First-principles data

OH-terminated amorphous TiO2 (4.1 OH nm⁻²), reaction [C4H11O3P]* + Ru(tmm)(CO)3 → [C4H11O3P]Ru(tmm)(CO)2* + CO (Ru(tmm)(CO)3 = tricarbonyl(trimethylenemethane)ruthenium) at a full inhibitor layer of butylphosphonic acid (bound by BuPO3H2 + OH* → PC4H10O3* + H2O; 3.4 per nm²), surface cell area 1.46 nm² / optB88-vdW//r2SCAN+rVV10 (remark: not checked against measurements; one patch of a glass that a learned potential made) / reaction energy with the products still adsorbed, referenced to the separated reactants 0.38 eV
Al0.25Ga0.75N(000-1):H, reaction Mg(C5H5)2(g) + H* → MgC5H5* + C5H6(g) (exchange with a surface group; the molecule's C atom bonds to the surface group's H atom, and the rest of the molecule stays on the surface) at a surface N atom, H on 3 of every 4 surface atoms, 1.04 nm² slab cell / r2SCAN+rVV10 (remark: not checked against measurements; crowded by its periodic images; one random arrangement of the alloy) / forward barrier from an intermediate state 1.44 eV / ΔE_TS with reactants at infinite separation as reference 0.43 eV / activation energy of the reverse reaction starting from an intermediate 0.61 eV
gas-phase protolysis IrCp(CO)2 + HI → IrI(CO)2 + CpH / transition-state theory with Eckart tunneling on r2SCAN-D4//ωB97X-D3(BJ) (remark: the same calculation in ωB97M-V missed its lab check on rates) / log10 of the high-pressure-limit rate constant (cm³ molecule⁻¹ s⁻¹) at 100 °C -25.7 / log10 of the high-pressure-limit rate constant (cm³ molecule⁻¹ s⁻¹) at 200 °C -23.2 / log10 of the high-pressure-limit rate constant (cm³ molecule⁻¹ s⁻¹) at 300 °C -21.5 / log10 of the high-pressure-limit rate constant (cm³ molecule⁻¹ s⁻¹) at 400 °C -20.3
gaseous NbCl5(CO)⁻, doublet, anion of: carbonylpentachloroniobium / ωB97X-D3(BJ) / Hirshfeld charge of the niobium atom 0.53 e / lowest net atomic charge on Cl from Hirshfeld population analysis -0.36 e / most positive Hirshfeld charge on a single Cl atom -0.27 e / Hirshfeld (stockholder) charge of bound CO 0.02 e / integrated spin density on the Nb atom (Hirshfeld partitioning) 0.73 / min. Hirshfeld spin on one Cl atom 0.00
N vacancy near the SiO2/Si3N4 interface, in a-Si3N4 5.8 Å from interface 1, at a site bound to 3 Si, Fermi energy at the a-Si3N4 valence-band edge, against the isolated N2 molecule / HSE (remark: one site in one model; includes a wider rearrangement of the stack; not converged with the cell's size; not checked against measurements) / E^f (q = +3) 0.22 eV
polar orthorhombic ZrO2 (space group Pca2₁), (001) film, biaxial strain ε = 0%, uniform switching, spacer layer becoming polar and polar layer becoming spacer / r2SCAN+rVV10 / mean anion travel with respect to the cation sublattice 0.576 Å / path-averaged dynamical charge of the anion -1.97 e
amorphous oxide with a metal composition of In:Ga:Zn = 1:3:6, Zn atom (bonded to 4 O; 2.78 Å from the defect) (the lower in coupling of 2 such) at interstitial H (charge +1; as a hydroxyl; nearest metals Zn at 2.5 Å, In at 2.5 Å, Zn at 2.8 Å, In at 2.8 Å and Zn at 2.8 Å) / r²SCAN (remark: such values missed their lab check; a learned potential made the glass) / ⁶⁷Zn C_Q 32.8 MHz / asymmetry η_Q of the quadrupole coupling tensor 0.14
oxygen vacancy in amorphous Ga–Zn–O (Ga:Zn = 1:5), sample #6 (150 atoms), Fermi level at the CBM, relative to ½O2 / HISS (remark: a learned potential made the glass; not checked against measurements; corrected for the glass's own relaxation) / lowest defect formation energy over all sites, charge state +2 3.50 eV